Crystal  Symmetry  System  Method  Remark  Result  experimental value
PTa  #187  -  DFT-LDA  -  mean density of states in a window of roughly ±0.2 eV centred on EF 0.164 states/eV per atom; average Fermi velocity 3.668 10⁵ m/s  -
Zr4Ti2BSb2  Amm2  +1% biaxial strain in the (100) plane  DFT (r2SCAN)  -  cell parameter a 3.723 Å; b-axis lattice constant 12.80 Å; lattice parameter c 7.381 Å; D_calc 6.749 g/cm³; mean nearest-neighbour distance 2.693 Å; shortest center-to-vertex distance in the Zr coordination polyhedron 2.561 Å  -
Ga2GeN  #194  under 6 GPa pressure  DFT (r2SCAN)  -  ΔV/V -4.791 %  -
Be2P3SbSn2  #5  fixed Be2Sn2P3As cell  hybrid DFT (HSE06)  -  calculated electronic band gap 0.8 eV  -
orthorhombic FeSi2  -  under 6 GPa pressure  M08-SO  -  calculated minimum direct band gap 4.067 eV  FeSi2 (β, Cmce) at ambient pressure: smallest direct gap = 0.84 eV (298 K, optical measurements)
ordered Y2Se0.5Te2.5  #12  -  DFT (r2SCAN)  -  volume per atom 34 Å^3/atom  -
Al4MnCu  P4/mmm  -  PET-OMat-S (machine-learned potential)  without LO-TO splitting  highest phonon wavenumber at q = 0 (without LO–TO splitting) 457 cm^-1  -
Ag2Te3  #43  -  DFT (PBEsol)  -  mean density of states in a window of roughly ±0.2 eV centred on EF 0.118 states/eV per atom; Voigt–Reuss–Hill shear modulus 9.17 GPa; Young's modulus E in the Hill approximation 25.50 GPa; Poisson's ratio νH in the Hill approximation 0.391; isotropic aggregate VP 2.719 km s⁻¹; shear sound speed (polycrystalline) 1.152 km s⁻¹  -
Cs2H6MnNa  #164  +3% (0001) biaxial strain  B1WC  doubtful  calculated electronic band gap 2.3 eV  -
SeSiTa2Te  #156  uniaxially strained by -1% along [1-100]  rev-vdW-DF2  -  volume per atom 22 Å^3/atom  -
FeNi2Pd3  #65  -  DFT (r2SCAN)  -  mean density of states in a window of roughly ±0.2 eV centred on EF 0.753 states/eV per atom; spin polarization ratio near the Fermi energy -63.48 %; Voigt–Reuss–Hill shear modulus 78.88 GPa; Young's modulus E in the Hill approximation 208.0 GPa; largest local magnetic moment (spin contribution) 3.470 Bohr magnetons; Poisson's ratio νH in the Hill approximation 0.318  -
TaNb3As4Se4  C2  at 2.5 GPa  HSEsol  -  mean density of states in a window of roughly ±0.4 eV centred on EF 0.396 states/eV per atom  -
In5NiY3  #189  -  DFT (PBEsol)  -  volume per atom 23 Å^3/atom  -
BaO6PbZr2  #38  -  DFT-LDA  doubtful: it includes the strain energy of another functional's geometry  enthalpy of formation -3.2 eV per atom  -
Ag2CaGa4Y  #38  uniaxially strained by -4.5% along [100]  PET-MAD-S 1.6 (machine-learned potential)  -  energy difference ΔE with respect to the unstrained lattice 13.80 meV atom⁻¹; σ_uniaxial (tensile > 0) -5.098 GPa  -
Fe2MnSi  #123  magnetic configuration: parallel  DFT (r2SCAN)  -  mean density of states in a window of roughly ±0.4 eV centred on EF 0.507 states/eV per atom; spin polarization ratio near the Fermi energy 75.70 %; largest local magnetic moment (spin contribution) 3.041 Bohr magnetons  -
Rh4Ni3  Cm  -  SevenNet-0 (machine-learned potential)  -  K0 250 GPa  -
CaV2O6  C2/m  -  DFT (PBEsol)  doubtful  directional harmonic mean hole mass ⟨1/mh*⟩⁻¹ 3.506 m0  -
Ag2O3SeSiSr  #1  -  GW (G0W0@r2SCAN)  -  calculated electronic band gap 2.3 eV  -
CrMoRu6  #187  uniaxially strained by +3% along [11-20]  DFT-LDA  -  volume per atom 13 Å^3/atom  -
Bi4Mg5Sr  #164  -  DFT (r2SCAN)  -  directional harmonic mean hole mass ⟨1/mh*⟩⁻¹ 0.115 m0  -
B2 MnNi  -  -0.5% (001) biaxial strain  DFT (PBEsol)  -  mean density of states in a window of roughly ±0.2 eV centred on EF 0.774 states/eV per atom; average Fermi velocity 3.299 10⁵ m/s; spin polarization ratio near the Fermi energy -64.60 %; largest local magnetic moment (spin contribution) 3.419 Bohr magnetons; E_MCA (positive: easy axis, negative: easy plane) -0.008 meV atom⁻¹; magnetocrystalline anisotropy energy density (positive for an easy axis) -0.109 MJ/m³  -
CaO3Sn  #127  fixed CaZrO3 cell  hybrid DFT (HSE06)  -  threshold energy for strong absorption (10 per micrometer) 4.925 eV; optical reflectivity at a wavelength of 589 nm 9.526 %; refractive index at 589 nm 1.893; extinction coefficient at 589 nm 0.000; refractive index at 193 nm 2.137; extinction coefficient at 193 nm 0.337  -
GeBiSbTe4  Cm  -1.2% biaxial strain in the (100) plane  r2SCAN+rVV10  -  energy difference ΔE with respect to the unstrained lattice 2.410 meV atom⁻¹; average of the two in-plane principal stresses (tension taken as positive) -0.974 GPa  -
WMoRuCo5  C2  -  DFT (r2SCAN)  -  D_calc 11.96 g/cm³; mean nearest-neighbour distance 2.497 Å; cell parameter a 9.676 Å; b-axis lattice constant 8.904 Å; lattice parameter c 6.572 Å; lattice parameter β (conventional cell) 96.54 degrees  -
C4H6I2N2Zn  Cmcm  at 2 GPa  HSE06+D3(BJ)  -  calculated electronic band gap 4.8 eV  -
Ti2PtS4Se2  Cm  -  r2SCAN+D3(BJ)  -  volume per atom 20 Å^3/atom  -
S6SnW2  #156  -  HSE06+D3(BJ)  -  calculated electronic band gap 0.5 eV  -
BaCoGa6  #123  -  SevenNet-0 (machine-learned potential)  -  enthalpy of formation -0.3 eV per atom  -
BaCaHf2O6  Fm-3m  -  SevenNet-l3i5 (machine-learned potential)  -  enthalpy of formation -3.3 eV per atom  -
Ag3TlGa2S6  I-4  -  HSEsol  -  conduction-band effective mass 0.17 m0  -
Br2Cl2I2Rb2Te  #12  uniaxially strained by -3% along [010]  evGW0@r2SCAN  -  calculated electronic band gap 3.5 eV  -